DFT (LDA) predicts that FeNiP (P6̄2m) has a net magnetic moment of 0.4 μB/atom.

PBEsol+DMFT gives VHf₂WC₄ (Pmmm) a largest lasting moment of a d shell in the paramagnet of 0.309 μB, a largest instantaneous moment of a d shell of 1.803 μB and a mass enhancement of the quasiparticles of 1.167.

DFT (r2SCAN) gives Sn₃Pb₅O₁₂ (P1) (+0.5% (001) biaxial strain) a calculated smallest direct gap of 1.220 eV.

vdW-DF3-opt2 gives AlBNP (P3m1) (+0.75% (0001) biaxial strain) a volume of 12 Å³/atom.

AM05 gives Sn₃Ge₃S₂Te₄ (Cm) (remark: doubtful: the gap is so narrow that the bands may be inverted) a mean electron effective mass of 0.24 m_e.

DFT-PBEsol gives Ga4AsBi3 (I-42m) a density of states within about 0.4 eV of the Fermi level of 0.096 states/eV per atom.

DFT (r2SCAN) gives PtNiGe (P4/nmm) a phonon-limited resistivity at 300 K of 11 μΩ cm.

HSE12 gives Mo2Co3Ag (P-6m2) a calculated band gap of 0.0 eV.